AlGaLi2O4 in C2221 / SevenNet-0+D3(BJ) (machine-learned potential) / formation energy per atom -2.46 eV atom⁻¹